{"compound": "ZrNi2Si2", "space_group": "I4/mmm", "method": "DFT (PBEsol)", "c-axis resistivity scaling figure of merit (ρ_0λ) [10⁻¹⁶ Ω m²]": 7.119}
{"compound": "Ti2VWN2", "space_group": "P4mm", "system": "lattice fixed to that of Ti2TaWN2", "method": "DFT (PBEsol)", "c-axis resistivity scaling figure of merit (ρ_0λ) [10⁻¹⁶ Ω m²]": 31.03}
{"compound": "Nb2Co", "space_group": "I4/mcm", "method": "r2SCAN meta-GGA", "c-axis resistivity scaling figure of merit (ρ_0λ) [10⁻¹⁶ Ω m²]": 11.63}
{"compound": "BaCo2GeP", "space_group": "I4mm", "method": "r2SCAN meta-GGA", "c-axis resistivity scaling figure of merit (ρ_0λ) [10⁻¹⁶ Ω m²]": 37.28}
{"compound": "Sc3AuGa2", "space_group": "P4/mmm", "method": "r2SCAN meta-GGA", "c-axis resistivity scaling figure of merit (ρ_0λ) [10⁻¹⁶ Ω m²]": 29.76}
{"compound": "LaAu2Si2", "space_group": "I4/mmm", "method": "DFT (PBEsol)", "c-axis resistivity scaling figure of merit (ρ_0λ) [10⁻¹⁶ Ω m²]": 21.37}
{"compound": "Sc3NiAu2", "space_group": "P4/mmm", "system": "lattice fixed to that of Sc3NiZn2", "method": "r2SCAN meta-GGA", "c-axis resistivity scaling figure of merit (ρ_0λ) [10⁻¹⁶ Ω m²]": 12.03}
{"compound": "Hf2NbMo3", "space_group": "R-3m", "method": "r2SCAN meta-GGA", "c-axis resistivity scaling figure of merit (ρ_0λ) [10⁻¹⁶ Ω m²]": 14.31}
{"compound": "TaSb2", "space_group": "P4/nmm", "method": "DFT (PBEsol)", "c-axis resistivity scaling figure of merit (ρ_0λ) [10⁻¹⁶ Ω m²]": 27.20}
{"compound": "LaScAs", "space_group": "P4/nmm", "method": "r2SCAN meta-GGA", "c-axis resistivity scaling figure of merit (ρ_0λ) [10⁻¹⁶ Ω m²]": 38.93}
{"compound": "PtAuAg2", "space_group": "P-6m2", "method": "SOGGA", "c-axis resistivity scaling figure of merit (ρ_0λ) [10⁻¹⁶ Ω m²]": 14.16}
{"compound": "Rh2PtAl3", "space_group": "P4/mmm", "system": "lattice fixed to that of Rh2CuAl3", "method": "DFT (PBEsol)", "c-axis resistivity scaling figure of merit (ρ_0λ) [10⁻¹⁶ Ω m²]": 8.714}
{"compound": "ScNiAl", "space_group": "P63/mmc", "method": "r2SCAN meta-GGA", "c-axis resistivity scaling figure of merit (ρ_0λ) [10⁻¹⁶ Ω m²]": 8.129}
{"compound": "CdZnSn", "space_group": "P63mc", "method": "r2SCAN meta-GGA", "c-axis resistivity scaling figure of merit (ρ_0λ) [10⁻¹⁶ Ω m²]": 12.13}
{"compound": "Ag3Cu2In", "space_group": "P-6m2", "method": "r2SCAN meta-GGA", "c-axis resistivity scaling figure of merit (ρ_0λ) [10⁻¹⁶ Ω m²]": 12.18}
{"compound": "AgCuAl", "space_group": "P-3m1", "method": "r2SCAN meta-GGA", "c-axis resistivity scaling figure of merit (ρ_0λ) [10⁻¹⁶ Ω m²]": 12.25}
{"compound": "ScCoNiB2", "space_group": "I-4m2", "system": "lattice fixed to that of YCoNiB2", "method": "DFT (PBEsol)", "c-axis resistivity scaling figure of merit (ρ_0λ) [10⁻¹⁶ Ω m²]": 7.224}
{"compound": "Ta2Pd", "space_group": "I4/mcm", "system": "lattice fixed to that of Ta2Ni", "method": "DFT (PBEsol)", "c-axis resistivity scaling figure of merit (ρ_0λ) [10⁻¹⁶ Ω m²]": 8.223}
{"compound": "Au5Ag", "space_group": "P4/mmm", "method": "DFT (PBEsol)", "c-axis resistivity scaling figure of merit (ρ_0λ) [10⁻¹⁶ Ω m²]": 10.10}
{"compound": "AgSbSn", "space_group": "I4mm", "method": "r2SCAN meta-GGA", "c-axis resistivity scaling figure of merit (ρ_0λ) [10⁻¹⁶ Ω m²]": 14.66}
{"compound": "PtZnAg2", "space_group": "P-6m2", "system": "lattice fixed to that of PtAuAg2", "method": "SOGGA", "c-axis resistivity scaling figure of merit (ρ_0λ) [10⁻¹⁶ Ω m²]": 15.89}
{"compound": "CaNb2Ru3", "space_group": "P4/mmm", "method": "r2SCAN meta-GGA", "c-axis resistivity scaling figure of merit (ρ_0λ) [10⁻¹⁶ Ω m²]": 30.72}
{"compound": "Cu2In2Sn", "space_group": "P-3m1", "system": "lattice fixed to that of Rh2In2Sn", "method": "r2SCAN meta-GGA", "c-axis resistivity scaling figure of merit (ρ_0λ) [10⁻¹⁶ Ω m²]": 10.78}
{"compound": "HfCdZn4", "space_group": "P4/mmm", "method": "DFT (PBEsol)", "c-axis resistivity scaling figure of merit (ρ_0λ) [10⁻¹⁶ Ω m²]": 19.06}